Computed values

Task: estimate the PBEsol result for antipolar orthorhombic (Pbca) ZrO2 with Gd on 12.5% of the cation sites and Ta on 12.5% of the cation sites (stress-free, one quasi-random Zr24Gd4Ta4O64 cell) (remark: not checked against measurements).
Answer: shortest edge of the pseudocubic cell 5.048 Å, middle edge of the pseudocubic cell 5.099 Å and longest edge of the pseudocubic cell 5.260 Å

Q: What does HSE06 on r²SCAN geometries give for an O atom (bonded to 4 Ga; 3.21 Å from the defect) at an O vacancy holding one H (charge +1; as H on metal; the missing O was bonded to 4 Ga; nearest metals Ga at 1.8 Å, Ga at 2.1 Å, Ga at 2.2 Å, Ga at 2.3 Å and Ga at 3.4 Å) in Ga2O3 in the amorphous phase (remark: such values missed their lab check; a learned potential made the glass)?
A: The quadrupole coupling C_Q of ¹⁷O is -1.91 MHz.

Q: What does HSE06 give for the •Si≡Si3 defect near the HfO2/Si(001) interface (0.6 Å into the Si from interface 1, the upper (001) face of Si against HfO2, total charge +1, reaction: among the atoms of Si-H + H on an anion, a step that breaks Si-H and O-H and forms Si-H and O-H) (remark: one path at one site in one model; a more direct path may be much lower; the end differs between HSE06 and r2SCAN; this method missed its lab check)?
A: The reverse barrier is 1.46 eV.

Q: What does r2SCAN give for Rh on Zr's site in monoclinic ZrO2 (P21/c) (net spin 1 μB at charge -4 and 0 μB at charge -5, in a metastable form at charge -4) (remark: one charge is never the lowest (negative U); it has rearranged away from the named sites; a lower electronic state was found; one vibration describes it poorly; the carrier changes its orbital on the way; the host also self-traps holes; from an extrapolated curve; such barriers missed their lab check, and real ones can be far lower)?
A: The classical capture barrier from the configuration-coordinate curves (hole capture at charge -5) is 2.11 eV.

Q: What does ωB97M-V//ωB97X-D3(BJ) give for the gas-phase dissociative ionization e⁻ + GeCl2(OMe2) → GeCl2⁺ + Me2O + 2 e⁻ (remark: not checked against measurements)?
A: The thermochemical threshold energy at 0 K is 10.81 eV.

Q: What does HSE06 give for As_N–V_N in wurtzite GaN (charge 0, spin 1/2, about Cs symmetry, nucleus: Ga with 4 N at 1.94 to 1.95 Å, 3.2 Å from the atom with the most spin, mean of 2 alike) (remark: the isotropic part lacks core polarization)?
A: The principal ⁶⁹Ga hyperfine value (smallest in size) is 40.3 MHz, the principal ⁶⁹Ga hyperfine value (middle in size) is 40.6 MHz and the principal ⁶⁹Ga hyperfine value (largest in size) is 47.1 MHz.

Q: What does HSE06 give for the tetragonal (P42/nmc) phase of HfO2 doped with Pr on 6.25% of cation sites, with 1.56% of the O sites vacant for charge compensation (fully relaxed Hf30Pr2O63 supercell, one special quasi-random structure) (remark: the same calculation in r2SCAN+rVV10 missed its lab check; the tetragonal cell is distorted, and is tetragonal only on average; the cell is held, and may deform if free; linear only in small fields)?
A: The mean static permittivity (at fixed strain) is 35.1, the lowest principal static permittivity (at fixed strain) is 19.7, the middle principal static permittivity (at fixed strain) is 35.7 and the highest principal static permittivity (at fixed strain) is 49.9.

Q: What does scalar-relativistic r²SCAN give for an isolated pair of neutral S and Cr atoms (lowest electronic state found, spin-unrestricted)?
A: The expectation value of S² (1.1 Å apart) is 6.01, the expectation value of S² (1.2 Å apart) is 6.01, the expectation value of S² (1.3 Å apart) is 2.02, the expectation value of S² (1.4 Å apart) is 6.02, the expectation value of S² (1.5 Å apart) is 6.04 and the expectation value of S² (1.6 Å apart) is 6.06.

Task: estimate the optB88-vdW on rev-vdW-DF2 geometries result for an ordered monolayer of the thiol C6H6S (R-SH → RS* + H*, R = phenyl, H* on a surface anion) on bare monoclinic HfO2(-111) (2.29 molecules per nm², 1 per cell) (remark: not checked against measurements).
Answer: reaction energy per molecule (from the uncoated surface and the gas, negative if favourable) -2.15 eV

Task: estimate the PBEsol ΔSCF on r²SCAN+rVV10 geometries result for an F atom (bonded to B, and to Ru of the surface) of intact adsorbed BF3 on Ru(0001) slab with an ordered (2×2) overlayer of O adatoms in threefold hcp positions (¼ monolayer) (θ = 0.99 nm⁻²) (remark: its lab check passed, but had no case like this).
Answer: core-level F 1s binding energy (from the Fermi level, calibrated to one measured line) 684.88 eV

Q: What does r2SCAN give for an O atom (bonded to 1 In, 1 Ga and 3 Zn; 3.44 Å from the defect) at interstitial H (charge +1; as a hydroxyl; nearest metals Ga at 2.4 Å, Zn at 2.6 Å, In at 2.6 Å, Ga at 2.7 Å and Zn at 2.9 Å) in amorphous oxide with a metal composition of In:Ga:Zn = 1:3:2 (remark: such values missed their lab check; a learned potential made the glass)?
A: The quadrupole coupling C_Q of ¹⁷O is 1.82 MHz and the field-gradient asymmetry η is 0.25.

Q: What does HSE06 give for the Sn_P defect in zinc-blende InP (atoms exchanged with reservoirs of the pure elements) (remark: not checked against measurements)?
A: The formation energy with Fermi level in mid gap is 2.15 eV, the most stable charge with Fermi level in mid gap is -1 e, the formation energy with Fermi level at valence band top (charge +1) is 2.16 eV, the formation energy with Fermi level at valence band top (charge 0) is 2.28 eV and the formation energy with Fermi level at valence band top (charge -1) is 2.86 eV.